Computed values

MgNiIn [Fddd], (012) surface, no spin | GGA-PBEsol | surface energy 1.1 J/m2
SiTe [R-3m] | r²SCAN+rVV10 | energy of formation 0.1 eV/atom
zinc aluminum sulfide (Zn5Al2S8) [I-4m2] | HSE06 | calculated band gap 3.5 eV
strontium manganese hafnium oxide (Sr24MnHf3O32) [Pm-3m] | r²SCAN | volume 17 Å³/atom
Ta-Nb-W compound Ta8Nb3W2 [P-1], (001) slab | r²SCAN | surface energy 2.7 J/m2
lead niobium oxide (PbNb2O6) [C2/c] | HSE06 | calculated least direct gap 4.10 eV | density 6.84 g/cm³ | energy above competing phases -5 meV/atom; vs experiment: PbNb2O6 (phase not stated): density = 6.6 g/cm³ (298 K)
As2MgO8Sn [C2/m] | HSE06 | calculated band gap 3.7 eV
Ti6BeTe2 [P-62m] | r²SCAN | shear modulus 68 GPa | Young's modulus 171 GPa
neodymium platinum aluminum silicide (NdPt2AlSi) [P4/nmm], (102) slab | r²SCAN | surface energy 1.5 J/m2
Ti-Tc compound TiTc2 [I4/mmm], (110) slab, sites: 2 | the study of adsorption in the RPA (on RPBE's orbitals and structures) | energy of CO on one atom less that at its best other site, in the RPA 0.22 eV
zinc indium tin oxide (ZnIn2SnO6) [Ibca] | r²SCAN+rVV10 | density 6.90 g/cm³ | energy above competing phases 27 meV/atom | cohesive energy 4.60 eV/atom
scandium aluminum silicide (ScAl2Si) [P4/mmm], (112) slab | r²SCAN | surface energy 1.0 J/m2
AcOCl [P4/nmm], interstitial H | r²SCAN+rVV10, against HSE06's band edges | defect's deepest level, from the nearer band edge 1.75 eV | defect's donor level, below the conduction-band bottom 1.75 eV | defect's acceptor level, above the valence-band top 3.97 eV | formation energy of interstitial H⁺ at the valence-band top -1.68 eV
N2OSi2 [Cmc21] | r²SCANh | calculated least direct gap 6.44 eV | density 2.82 g/cm³ | energy above competing phases -26 meV/atom; vs experiment: density = 2.84 g/cm³ (sinoite)
Cd2P3Pb2Sb [C2] | r²SCAN+rVV10 | bulk modulus 53 GPa
Ba24GeO32Sr7 [R3m] | r²SCAN | volume 20 Å³/atom
ordered In0.75Ga0.25P [I-42m], (110) slab | r²SCAN | surface energy 0.8 J/m2
niobium telluride (Nb2Te) [C2/m], (001) slab | RPBE | adsorption energy of H by RPBE -0.20 eV | adsorption energy of OH by RPBE -0.33 eV | adsorption energy of H less that of OH by RPBE 0.12 eV
Hf6ON [R-3], (0001) surface | r²SCAN | work function 4.3 eV
ErMoF6 [Fm-3m] | r²SCAN+U | volume 19 Å³/atom
magnesium cadmium tungsten oxide (Mg2CdWO6) [P21] | r²SCAN | net moment 0.0 μB/atom
Sc-Hf-Sn compound ScHfSn [P63/mmc] | r²SCAN | volume 22 Å³/atom
yttrium bismuth oxide (YBi15O24) [Pm] | a search for surface states (r²SCAN) (remark: may differ on a face or cut of like energy; a learned potential puts a cut that couldn't be used 0.12 J/m² lower; the crystal distorts in a learned potential) | calculated reach of empty surface states into the gap 0.00 eV | calculated reach of filled surface states into the gap 0.13 eV | calculated part of the gap that surface states fill 0.13 eV
chalcopyrite CdGeP2 [I-42d] | r²SCAN+rVV10 | energy of formation -0.2 eV/atom; vs experiment: formation enthalpy = -97.2 kJ/mol